{"compound": "TiTaSiGe", "space_group": "Pmmm", "system": "-2% biaxial strain in the (001) plane", "method": "r2SCAN", "near-Fermi-level density of states (DOS, window half-width ≈ 0.2 eV) [states/eV per atom]": 0.435, "strain energy [meV per atom]": 8.318, "average of the two in-plane principal stresses (tension taken as positive) [GPa]": -4.120}
{"compound": "CoTiNi2Ge4", "space_group": "No. 6", "system": "ε_biax = +1% in the (100) plane", "method": "r2SCAN", "near-Fermi-level density of states (DOS, window half-width ≈ 0.2 eV) [states/eV per atom]": 0.465}
{"compound": "Pd3In2", "space_group": "No. 166", "method": "vdW-DF-C09", "near-Fermi-level density of states (DOS, window half-width ≈ 0.2 eV) [states/eV per atom]": 0.389}
{"compound": "Co3Ta2Si4", "space_group": "P-3m1", "method": "r2SCAN", "near-Fermi-level density of states (DOS, window half-width ≈ 0.2 eV) [states/eV per atom]": 0.393}
{"compound": "MgGeN2 (magnesium germanium nitride)", "space_group": "No. 187", "method": "PBEsol", "remark": "doubtful", "near-Fermi-level density of states (DOS, window half-width ≈ 0.2 eV) [states/eV per atom]": 0.070}
{"compound": "VMoN2", "space_group": "No. 166", "system": "using the ZrMoN2 cell parameters", "method": "PBEsol", "near-Fermi-level density of states (DOS, window half-width ≈ 0.2 eV) [states/eV per atom]": 1.015, "avg. Fermi velocity vF [10⁵ m/s]": 2.783, "spin polarization P close to the Fermi level [%]": 46.24, "largest local magnetic moment (spin contribution) [μB]": 1.485}
{"compound": "ScTi6V", "space_group": "No. 187", "method": "LDA", "near-Fermi-level density of states (DOS, window half-width ≈ 0.2 eV) [states/eV per atom]": 1.125}
{"compound": "ordered Ta0.5Nb0.5C", "space_group": "No. 123", "system": "P = 10 GPa", "method": "PBE", "near-Fermi-level density of states (DOS, window half-width ≈ 0.2 eV) [states/eV per atom]": 0.325, "avg. Fermi velocity vF [10⁵ m/s]": 8.818}
{"compound": "CoAg", "space_group": "No. 187", "system": "uniaxial strain ε = -2.4% along [11-20]", "method": "PBEsol", "near-Fermi-level density of states (DOS, window half-width ≈ 0.2 eV) [states/eV per atom]": 1.141, "avg. Fermi velocity vF [10⁵ m/s]": 2.942, "spin polarization P close to the Fermi level [%]": -73.75, "largest local magnetic moment (spin contribution) [μB]": 1.755}
{"compound": "Co3PdSi4", "space_group": "No. 146", "system": "uniaxial strain ε = +1% along [0001]", "method": "PBE", "near-Fermi-level density of states (DOS, window half-width ≈ 0.2 eV) [states/eV per atom]": 0.439, "strain energy [meV per atom]": 0.853, "uniaxial stress (tension positive) [GPa]": 2.303}
{"compound": "InP (indium phosphide)", "space_group": "No. 187", "method": "MS2", "near-Fermi-level density of states (DOS, window half-width ≈ 0.2 eV) [states/eV per atom]": 0.444, "avg. Fermi velocity vF [10⁵ m/s]": 8.676, "ΔE relative to the WZ phase [meV per atom]": 415.7}
{"compound": "MgSiAs2 (magnesium silicon arsenide)", "space_group": "No. 156", "method": "PBE", "near-Fermi-level density of states (DOS, window half-width ≈ 0.2 eV) [states/eV per atom]": 0.224, "avg. Fermi velocity vF [10⁵ m/s]": 2.648}
{"compound": "Ta2WMoP4", "space_group": "P3m1", "method": "r2SCAN", "near-Fermi-level density of states (DOS, window half-width ≈ 0.2 eV) [states/eV per atom]": 0.391}
{"compound": "Nb2TiC3", "space_group": "No. 164", "method": "revPBE", "near-Fermi-level density of states (DOS, window half-width ≈ 0.2 eV) [states/eV per atom]": 0.343}
{"compound": "MnHgS2", "space_group": "P3m1", "method": "PBEsol", "remark": "not the ground state; doubtful", "near-Fermi-level density of states (DOS, window half-width ≈ 0.2 eV) [states/eV per atom]": 0.044, "spin polarization P close to the Fermi level [%]": 1.19}
{"compound": "RhNiCu", "space_group": "No. 107", "system": "ε_biax = +1% in the (001) plane", "method": "rSCAN", "near-Fermi-level density of states (DOS, window half-width ≈ 0.2 eV) [states/eV per atom]": 0.937, "avg. Fermi velocity vF [10⁵ m/s]": 3.547, "spin polarization P close to the Fermi level [%]": -58.11, "largest local magnetic moment (spin contribution) [μB]": 0.822}
{"compound": "C54 titanium disilicide", "system": "P = 3 GPa", "method": "PBE", "near-Fermi-level density of states (DOS, window half-width ≈ 0.2 eV) [states/eV per atom]": 0.362}
{"compound": "Zr2HfS6", "space_group": "No. 139", "system": "P = 6 GPa", "method": "r2SCAN", "near-Fermi-level density of states (DOS, window half-width ≈ 0.2 eV) [states/eV per atom]": 0.083}
{"compound": "Hf2Ge2PI", "space_group": "P4mm", "system": "on the lattice of Hf2Si2PI", "method": "PBE", "remark": "doubtful", "near-Fermi-level density of states (DOS, window half-width ≈ 0.2 eV) [states/eV per atom]": 0.184}
{"compound": "KFeF3", "space_group": "I4/mcm", "method": "PBEsol", "near-Fermi-level density of states (DOS, window half-width ≈ 0.2 eV) [states/eV per atom]": 0.790, "spin polarization P close to the Fermi level [%]": -100}
{"compound": "Ag3CuPd2Sn2", "space_group": "No. 6", "method": "r2SCAN", "near-Fermi-level density of states (DOS, window half-width ≈ 0.2 eV) [states/eV per atom]": 0.342}
{"compound": "MoZrTaSe6", "system": "two-dimensional structure", "method": "WC", "near-Fermi-level density of states (DOS, window half-width ≈ 0.2 eV) [states/eV per atom]": 0.520, "largest local magnetic moment (spin contribution) [μB]": 0.755}
{"compound": "Nb3V3As2", "space_group": "No. 155", "system": "uniaxial strain ε = -0.8% along [11-20]", "method": "PBE", "remark": "doubtful", "near-Fermi-level density of states (DOS, window half-width ≈ 0.2 eV) [states/eV per atom]": 0.564}
{"compound": "dhcp aluminum", "method": "PW91", "near-Fermi-level density of states (DOS, window half-width ≈ 0.2 eV) [states/eV per atom]": 0.414}
{"compound": "β-Sn-type indium antimonide", "system": "ε_biax = -0.5% in the (001) plane", "method": "LDA", "near-Fermi-level density of states (DOS, window half-width ≈ 0.2 eV) [states/eV per atom]": 0.415, "avg. Fermi velocity vF [10⁵ m/s]": 11.67}
{"compound": "PdCoOSe", "space_group": "No. 160", "system": "uniaxial strain ε = -0.75% along [0001]", "method": "r2SCAN", "near-Fermi-level density of states (DOS, window half-width ≈ 0.2 eV) [states/eV per atom]": 0.414, "avg. Fermi velocity vF [10⁵ m/s]": 2.973}
{"compound": "NbWS2Se2", "space_group": "P-6m2", "system": "at 2 GPa", "method": "PBE+D3(BJ)", "near-Fermi-level density of states (DOS, window half-width ≈ 0.2 eV) [states/eV per atom]": 0.486}
{"compound": "WC-type MoN", "space_group": "P-6m2", "system": "+3% biaxial strain in the (0001) plane", "method": "LDA", "near-Fermi-level density of states (DOS, window half-width ≈ 0.2 eV) [states/eV per atom]": 0.543, "avg. Fermi velocity vF [10⁵ m/s]": 6.140, "strain energy [meV per atom]": 35.94, "average of the two in-plane principal stresses (tension taken as positive) [GPa]": 19.42}
{"compound": "CsCl-type MgY", "method": "PBEsol+SOC", "near-Fermi-level density of states (DOS, window half-width ≈ 0.2 eV) [states/eV per atom]": 1.310, "avg. Fermi velocity vF [10⁵ m/s]": 2.973}
{"compound": "SiC3", "space_group": "No. 25", "method": "PBE+D3", "near-Fermi-level density of states (DOS, window half-width ≈ 0.2 eV) [states/eV per atom]": 0.054}
{"compound": "AgIn", "space_group": "P-3m1", "system": "+3% biaxial strain in the (0001) plane", "method": "PBE", "remark": "doubtful: the k-mesh, or the interpolation on it, may be too coarse", "near-Fermi-level density of states (DOS, window half-width ≈ 0.2 eV) [states/eV per atom]": 0.379, "avg. Fermi velocity vF [10⁵ m/s]": 9.126}
{"compound": "TiVSi4", "space_group": "No. 38", "method": "rSCAN", "near-Fermi-level density of states (DOS, window half-width ≈ 0.2 eV) [states/eV per atom]": 0.440}